Si, substitutional gallium neighboring substitutional aluminum, net spin 0 μB at charge 0 and 1 μB at charge -1 / HSE06 (remark: from an extrapolated curve; such barriers missed their lab check, and real ones can be far lower) / Eb,n (classical, CC diagram, q = 0 before capture) 0.07 eV / classical barrier to hole trapping by the defect in charge state -1, from configuration-coordinate curves 0.19 eV
bare In0.5Ga0.5As(110), C atom (bonded to 3 H and N; one of 4 alike) of intact adsorbed SiMe2(NMe2)2, coverage 0.69 per nm² / r2SCAN ΔSCF on r2SCAN+rVV10 geometries (remark: its lab check passed, but had no case like this; the alloy is an ordered stand-in) / C 1s BE (vs. E_vac of the adsorbate-free surface, one-point calibration to experiment) 290.84 eV
ZnEt2 adsorbed on bare amorphous Al2O3, coverage 0.90 per nm², reacted: split into ZnC2H5 (on O) and C2H5 (on Al), 1 Zn-C bond opened / ωB97M-V//r2SCAN+rVV10 (remark: not checked against measurements; one small patch, and a learned potential made the glass; other products may be lower) / reactive adsorption energy relative to the gas-phase molecule (negative = exothermic) -1.95 eV
cubic diamond (C), boron interstitial, net spin 0 μB at charge +1 and 1 μB at charge 0, in a metastable form at charge +1 / HSE06 (remark: such energies were too low in their lab check) / vertical photoluminescence energy for electron capture at charge +1 4.00 eV / Franck-Condon photoionization energy for electron release from charge 0 4.30 eV / photon energy of vertical emission on hole capture at charge 0, if radiative 0.99 eV / vertical valence-band-to-defect transition energy, initial charge +1 1.29 eV
oxygen vacancy near the a-ZrO₂/a-SiO₂ interface, 0.6 Å into the amorphous ZrO2 from interface 2, at a site bonded to 1 Si + 2 Zr / r2SCAN (remark: one site in one model; includes a wider rearrangement of the stack; not converged with the cell's size; the same calculation in HSE06 missed its lab check) / effective correlation energy U_eff at charge state -1 0.21 eV
amorphous InGaZnO₄ with no surface termination, one impact of a neutral 5 eV F atom, incident along the normal, aimed at a point 0.1 Å from the highest In atom, on a line that passes 1.69 Å from O at the top and 0.10 Å from In 1.2 Å below the top, slab at 0 K, at the moment of the greatest force on the projectile / PBEsol on r2SCAN geometries (remark: not checked against measurements; one trajectory, not a mean; a learned potential made the glass) / potential energy change ΔE_pot from the resting slab and far-off projectile 3.11 eV
gas-phase dissociative ionization e⁻ + CrCp(CO)(NO) → Cr(CO)(NO)⁺ + Cp + 2 e⁻ / PBE0-D3(BJ)//ωB97X-D3(BJ) (remark: not checked against measurements) / reaction threshold energy from thermochemistry at 0 K 10.82 eV
reaction Ni(Cp)* + H* → Ni* + CpH* on Ni(111) / harmonic transition-state theory on rev-vdW-DF2 (remark: this method missed its lab check on barriers; the saddle is only one stage's, and another may be higher; DFT didn't follow the whole path) / log10 of the forward rate constant in s⁻¹ at 200 °C, per site at unit coverages 0.9 / log10 of the forward rate constant in s⁻¹ at 300 °C, per site at unit coverages 2.9 / log10 of the forward rate constant in s⁻¹ at 400 °C, per site at unit coverages 4.3 / lg(k_rev/s⁻¹) at 300 °C, site-normalised, unit coverages 10.9
the aqueous cleavage of the Sc-O bond of ScF2(H2O)-OSc(OH)2(H2O) (a cluster model of Sc2O3) by H2O2 (keeping its O-O bond), 3 further explicit waters, etchant at 1 mol/L, a path on which the metal first binds the new group / LC-ωPBE-D3(BJ)/SMD//B3LYP-D4 (remark: this method missed its lab check; includes the metal's uptake of water; the metal may hold too few waters; forms with a further bridge, which can be much lower, were left out) / ΔG(separated reactants → reactant complex) at 25 °C -67.5 kJ mol⁻¹ / activation free energy from the separated reactants to the first transition state (Sc–O bond formation) at 25 °C -43.5 kJ mol⁻¹ / ΔG of the first intermediate (bond unbroken, new non-aqua ligand on the metal) vs. separated reactants at 25 °C -75.3 kJ mol⁻¹ / Gibbs energy of the 2nd intermediate with respect to the infinitely separated reactants at 25 °C (bond retained, new group other than water coordinated to the metal) -80.9 kJ mol⁻¹ / free energy of intermediate 3 with respect to the isolated reactants at 25 °C (bond not yet cleaved, metal bearing a new group other than water) -79.6 kJ mol⁻¹ / G_rel of the 4th TS (Sc–O bond-breaking step, 25 °C, separated reactants as reference) -37.4 kJ mol⁻¹
zinc-blende AlP (F-43m), copper-on-aluminum substitution / HSE06 (remark: this method missed its lab check on levels) / 0–0 transition energy for electron capture starting from charge state -1 0.91 eV / relaxation energy for electron capture in charge state -1 0.17 eV / mean phonon energy ħω for electron capture at q = -1 46 meV / Huang–Rhys factor (lower bound) for electron capture in the -1 charge state 3.7 / classical barrier for nonradiative electron capture in the -1 charge state 0.82 eV / vertical emission energy for radiative electron capture by the -1 state 0.74 eV
amorphous In-Ga oxide (In:Ga = 1:2), O atom (bonded to 2 In and 2 Ga; 3.51 Å from the defect) at interstitial H (charge -1; as a hydroxyl; nearest metals Ga at 2.5 Å, Ga at 2.6 Å, In at 2.9 Å, In at 3.1 Å and Ga at 3.3 Å) / HSE06 on r2SCAN geometries (remark: such values missed their lab check; a learned potential made the glass; it may ionize in a larger cell; metals trap two of the electrons, and in HSE06 such forms are almost never as stable as charge +1) / NQCC C_Q for ¹⁷O -2.13 MHz
the product complex of the gas-phase ligand exchange MoO2Br2 + In(CH3)3 → MoO2(CH3)Br + In(CH3)2Br, singlet / PBE0-D3(BJ)//ωB97X-D3(BJ) (remark: not checked against measurements) / relative enthalpy ΔH at 298 K (isolated reactants taken as zero) -113.4 kJ mol⁻¹